| Crystal | Space group | System | Theory | Remark | Result |
|---|---|---|---|---|---|
| HfTi2Sb(001) surface | Cmcm, no. 63 | film thickness 7.8 Å | r2SCAN meta-GGA | - | near-Fermi-level density of states (DOS, window half-width ≈ 0.2 eV) 1.222 states/eV per atom |
| Ag5Au3 | Pmm2, no. 25 | - | EAM (force field) | - | Debye temperature Θ_D from the average sound velocity 197.8 K |
| Cu2ZnSiSe3Te | Cm, no. 8 | neutral Cu on the Te site, relative to the pure elements, supercell of 32 atoms | PBEsol+D3(BJ) | doubtful: it includes the strain energy of another functional's geometry | defect formation energy 3.05 eV |
| Ag2Cr2O7 | P-1, no. 2 | - | DD-r²SCANH+SOC | doubtful: a label or description may not fit the structure that was computed | calculated largest gap near E_F 2.651 eV; calculated occupied-unoccupied gap 2.651 eV |
| K2Sb2SeTe3 | P1, no. 1 | neutral Se on the Sb site (site 1 of 2), supercell size: 32 atoms | MS1 | - | total spin magnetic moment of the cell 1 μB; highest spin moment of any atom 0.182 μB |
| Ti2MoRh | Fm-3m | - | DFT (PBEsol) | - | near-Fermi-level density of states (DOS, window half-width ≈ 0.4 eV) 0.792 states/eV per atom |
| Pd3S2 | R32 | - | r2SCAN meta-GGA | - | cell parameter a 6.173 Å; lattice parameter c 7.809 Å; density 7.412 g/cm³; average nearest-neighbor distance 2.435 Å; min. internuclear distance 2.435 Å |
| CoNi3Cu2(11-20) surface | P3m1, no. 156 | film thickness 4.9 Å | HISS | - | calculated electronic band gap 0.00 eV |
| Heusler ScAu2Al(110) surface | - | film thickness 11.5 Å | r²SCAN+D3(BJ) | - | surface formation energy 1.53 J/m² |
| geikielite (MgTiO3) | R-3 | Ga substituting for Mg, 1 in 8 | r²SCAN+D3(BJ) | doubtful: it includes the strain energy of another functional's geometry | ΔE_sub 3.59 eV |
| CaZrAsPO8 | Cm, no. 8 | - | DFT (PBEsol) | - | electron effective mass m* 1.12 m_e |
| Zr2TiO6(101) surface | P4_2/mnm, no. 136 | film thickness 8.5 Å | DFT-LDA | - | E_vac − E_VBM 8.04 eV |
| Mg3Ni4P4 | C2/m, no. 12 | - | HSE06 hybrid DFT | - | near-Fermi-level density of states (DOS, window half-width ≈ 0.4 eV) 0.285 states/eV per atom |
| V9Mo2 | C2/m, no. 12 | - | HSE06 hybrid DFT | doubtful: it includes the strain energy of another functional's geometry | E_f -0.06 eV/atom |
| LuMn2C2 | Fddd | - | DFT (PBEsol) | - | near-Fermi-level density of states (DOS, window half-width ≈ 0.4 eV) 0.719 states/eV per atom; maximum zone-centre vibrational frequency of the computational cell 827.2 cm-1 |
| YAgSn2Se4 | P2/m, no. 10 | neutral Se on the Ag site, supercell size: 32 atoms | r²SCAN+rVV10 | - | calculated largest gap near E_F 0.639 eV; calculated occupied-unoccupied gap 0.000 eV |
| Y5Sb3 | P6_3/mcm, no. 193 | substitutional La on the Y site (15-fold site), 1 out of 20 | r2SCAN meta-GGA | - | ΔE_sub 0.04 eV |
| Zr2Ge3SiN8 | Imm2, no. 44 | neutral Zr vacancy, relative to the pure elements, supercell of 28 atoms | SCAN | doubtful: it includes the strain energy of another functional's geometry | defect formation energy 10.77 eV |
| SrPdF6(11-20) surface | R-3m, no. 166 | film thickness 10.9 Å | HSE06 hybrid DFT | - | calculated electronic band gap 4.01 eV |
| Y6In3O2(101) surface | I4/mmm, no. 139 | film thickness 4.6 Å | HSE06 hybrid DFT | - | work function 2.68 eV |
| Y2CI2 | P-3m1, no. 164 | 2D slab, 2-layer stack | SevenNet-l3i5+D3(BJ) (machine-learned potential) | - | energy of cleavage 0.33 J/m² |
| delafossite CuAlO2 | R-3m, no. 166 | substitutional Ga on the Cu site, 1 out of 7 | PET-OMAD-S (machine-learned potential) | - | ΔE_sub 0.15 eV |
| MnPdO4 | C2/m, no. 12 | neutral O vacancy (next to 1 Mn and 2 Pd), supercell size: 36 atoms | RS-DDH | not the ground state | calculated largest gap near E_F 1.333 eV; calculated occupied-unoccupied gap 1.333 eV; total spin magnetic moment of the cell 18 μB; highest spin moment of any atom 2.817 μB |
| Zn3Se2Te(100) surface | I-4m2, no. 119 | film thickness 8.2 Å | HSE06 hybrid DFT | - | calculated direct gap E_g,dir 2.503 eV |
| NbPt2SeS2Te3 | Cm, no. 8 | - | rev-vdW-DF2 | - | near-Fermi-level density of states (DOS, window half-width ≈ 0.4 eV) 0.534 states/eV per atom; enthalpy of mixing ΔH_mix from the Cm end members NbPt2Se3Te3 and NbPt2S3Te3 -8.011 meV per atom |
| Zr3IrN | Cmcm, no. 63 | - | HSE06 hybrid DFT | - | near-Fermi-level density of states (DOS, window half-width ≈ 0.4 eV) 0.361 states/eV per atom |
| double perovskite La2NiTiO6(010) surface | - | film thickness 8.3 Å | r²SCAN+rVV10 | - | surface formation energy 1.50 J/m² |
| Ta5Co(010) surface | Cmmm, no. 65 | film thickness 13.3 Å | HSE06 hybrid DFT | - | work function 4.76 eV |
| BaMg2FeH8(10-10) surface | P-3m1, no. 164 | film thickness 11.7 Å | MS2 | doubtful: it includes the strain energy of another functional's geometry | surface formation energy 0.48 J/m² |
| Ba2Mg4In3Ga | P-4m2, no. 115 | - | r2SCAN meta-GGA | - | cell parameter a 4.881 Å; lattice parameter c 12.23 Å |
| Ba2CuNi3P8 | P-4m2, no. 115 | - | DFT-LDA | - | near-Fermi-level density of states (DOS, window half-width ≈ 0.4 eV) 0.317 states/eV per atom |
| Cd5HgTe6(100) surface | C2, no. 5 | film thickness 20.7 Å | DFT (PBEsol) | - | calculated electronic band gap 0.80 eV |